{"formula": "tetragonal TaWGe2", "sg": "No. 123", "xc": "MACE-MPA-0 (machine-learned potential)", "energy of formation [eV/atom]": 0.48}
{"formula": "ZrSn4S8Se2", "sg": "P3m1", "xc": "PBE+D3(BJ)", "energy of formation [eV/atom]": -0.71}
{"formula": "LaZnTl", "sg": "P63/mmc", "xc": "DFT (PBE)", "energy of formation [eV/atom]": -0.30}
{"formula": "trigonal LaAlO3", "sg": "No. 156", "experiment": "La2Al2O6 (R-3c): formation enthalpy -3588 kJ/mol (298 K)", "xc": "DFT (PBE)", "energy of formation [eV/atom]": -2.71}